Calculated properties

[r2SCAN+U] tetragonal BeCr₂O₇ (space group I-4): density = 1.71 g/cm³, energy above competing phases = 73 meV/atom
[DFT (PBE)] CaMgZn (space group Pnma): bulk modulus = 35 GPa
[r2SCAN+rVV10] trigonal RbNaPtC₂ (space group P-3m1): density = 4.81 g/cm³, energy above competing phases = 98 meV/atom, cohesive energy = 4.74 eV/atom
[r2SCAN+rVV10] tetragonal Li₂CaTa₂O₇ (space group I4/mmm): bulk modulus = 123 GPa
[r2SCAN+rVV10] orthorhombic TlHgSbTe₃ (space group Cmcm): net magnetic moment = 0.00 μB per atom
[a learned potential, on a structure that the potential relaxed and DFT didn't] BiC6F3 (space group P-1): volume by a learned potential, on a structure that it relaxed and DFT didn't = 11.26 Å³ per atom, formation energy by a learned potential, on a structure that it relaxed and DFT didn't = -0.913 eV per atom, energy above rivals by a learned potential, on a structure that it relaxed and DFT didn't = 36 meV per atom
[DFT (r2SCAN)] rhombohedral Gd₂CO (space group R-3m): density = 8.89 g/cm³, energy above competing phases = -46 meV/atom, cohesive energy = 6.43 eV/atom, states at Fermi level = 0.07 per eV per atom
[r2SCAN+rVV10] orthorhombic MgTlBi (space group Cmcm): density = 8.36 g/cm³, energy above competing phases = 8 meV/atom, cohesive energy = 2.43 eV/atom, states at Fermi level = 0.05 per eV per atom
[r2SCAN+U] cubic Mg₆FeO₈ (space group Fm-3m): theoretical least direct gap = 2.16 eV
[hybrid DFT (HSE06)] orthorhombic KMgCl₃: theoretical band gap = 6.14 eV
[DFT (r2SCAN)] monoclinic Hg₄CdSeS₄ (space group C2): formation energy = -0.34 eV per atom
[DFT (r2SCAN)] rutile-type BeF₂ (space group P4₂/mnm): formation energy = -3.24 eV per atom [measured: BeF2 (quartz type, P3121): formation enthalpy = -1026.8 kJ/mol (298 K)]
[DFT (PBE)] orthorhombic Ca₂VN₃ (space group Cmc2₁): density = 3.14 g/cm³, cohesive energy = 5.32 eV/atom
[PBE+U] triclinic Co₃O₅ (space group P-1): formation energy = -1.09 eV per atom
[DFT (r2SCAN)] monoclinic EuP₂O₃N₂ (space group C2) (remark: the magnetic order is undecided): net magnetic moment = 0.88 μB per atom
[DFT (r2SCAN)] Cs2OsO4Cl2 (space group R3m): electronic permittivity by r2SCAN = 2.54
[DFT (PBE)] tetragonal Dy₂MgGe₂ (space group P4/mbm): volume = 22.4 Å³ per atom
[DFT (r2SCAN)] matlockite-type PbBrF: density = 7.53 g/cm³, energy above competing phases = -38 meV/atom, cohesive energy = 3.52 eV/atom
[r2SCAN+U] orthorhombic Mg₂MnO₄ (space group Cmmm): bulk modulus = 134 GPa
[DFT (r2SCAN)] GaAlSi2O6 (space group P1): formation energy = -2.72 eV per atom
[DFT (r2SCAN)] tetragonal Ba₇O₂(O₂)₅ (space group I4/mmm): net magnetic moment = 0.00 μB per atom
[DFT (r2SCAN)] orthorhombic Rh₁₀Pt₂As₃ (space group Cmmm): formation energy = -0.25 eV per atom
[hybrid DFT (HSE06)] Ra2AcBiO6 (space group R-3): theoretical least direct gap = 3.83 eV
[DFT (r2SCAN)] trigonal NaClF₂ (space group P3₁21): density = 2.48 g/cm³, energy above competing phases = 3 meV/atom, cohesive energy = 2.77 eV/atom